{"compound": "Pd3NiGeSi3", "space_group": "Pm", "method": "DFT-LDA", "remark": "doubtful: it includes the strain energy of another functional's geometry", "formation energy per atom [eV/atom]": -0.56}
{"compound": "potassium tantalum oxide", "space_group": "Pm-3m", "system": "-1.6% biaxial strain in the (001) plane", "method": "MACE-MPA-0 (machine-learned potential)", "E(ε) − E(0) [meV atom⁻¹]": 9.297, "average in-plane normal stress (+ tensile, − compressive) [GPa]": -7.392}
{"compound": "FeAuNi2", "space_group": "R-3m", "method": "EAM (force field)", "remark": "without LO-TO splitting", "highest-frequency Γ mode without LO–TO splitting [cm-1]": 268}
{"compound": "La4N3F3", "space_group": "P2/m", "system": "-1.5% biaxial strain in the (001) plane", "method": "r2SCAN meta-GGA", "theoretical minimum vertical band gap [eV]": 1.438}
{"compound": "Na6PBi", "space_group": "P-6m2", "method": "HSE06 hybrid DFT", "theoretical Eg [eV]": 0.28}
{"compound": "Y2AlN3", "space_group": "Immm", "method": "DFT (PBEsol)", "mh* (harmonic average over directions) [mₑ]": 0.419, "Voigt–Reuss–Hill shear modulus [GPa]": 100.8, "Young's modulus (Voigt–Reuss–Hill average) [GPa]": 254.8, "Poisson's ratio νH in the Hill approximation": 0.264, "polycrystalline longitudinal sound velocity [km/s]": 7.595}
{"compound": "CaSrCrBiSe6", "space_group": "F-43m", "method": "SevenNet-l3i5 (machine-learned potential)", "atomic volume [Å³ per atom]": 28.5}
{"compound": "HgSiN2", "space_group": "P-6m2", "method": "PBE+D3(BJ)", "mean density of states in a window of roughly ±0.2 eV centred on EF [states/eV per atom]": 0.445, "Fermi velocity averaged over the Fermi surface [10⁵ m/s]": 4.134}
{"compound": "WMo3Se2Te6", "space_group": "Imm2", "system": "+0.75% shear strain between [001] and [100]", "method": "DFT (PBE)", "electron effective mass m* [mₑ]": 0.78}
{"compound": "Sr2TiTaO6", "space_group": "P4/mmm", "method": "vdW-DF-C09", "atomic volume [Å³ per atom]": 12.5}
{"compound": "TaMoCN", "space_group": "P3m1", "system": "+2.4% shear strain between [0001] and [1-100]", "method": "DFT (PBE)", "average distance from each atom to its closest neighbor [Å]": 2.184, "shortest N–neighbor distance in the first coordination shell [Å]": 2.194, "distance from nitrogen to the furthest atom in its first coordination sphere [Å]": 2.301}
{"compound": "SnSi4Ge5", "space_group": "R3m", "system": "-0.5% biaxial strain in the (10-10) plane", "method": "GFN1-xTB (tight binding)", "E(ε) − E(0) [meV atom⁻¹]": 0.492, "average in-plane normal stress (+ tensile, − compressive) [GPa]": -0.652}
{"compound": "HfSnO4", "space_group": "P-3m1", "system": "+2% biaxial strain in the (0001) plane", "method": "PBE+D3(BJ)", "length of lattice vector a [Å]": 3.289, "unit-cell parameter c [Å]": 9.078, "calculated density [g/cm^3]": 7.052, "average distance from each atom to its closest neighbor [Å]": 2.128, "shortest Sn–neighbor distance in the first coordination shell [Å]": 2.138, "distance from tin to the furthest atom in its first coordination sphere [Å]": 2.138}
{"compound": "Hg5S3SeTe", "space_group": "R3m", "method": "Stillinger-Weber (force field)", "C44 [GPa]": 18.13}
{"compound": "TiMoN2", "space_group": "P-6m2", "method": "PBE+D2", "mean density of states in a window of roughly ±0.2 eV centred on EF [states/eV per atom]": 0.336, "Fermi velocity averaged over the Fermi surface [10⁵ m/s]": 2.127}
{"compound": "PbCdSSe", "space_group": "Pmm2", "method": "r2SCAN meta-GGA", "atomic volume [Å³ per atom]": 32.1}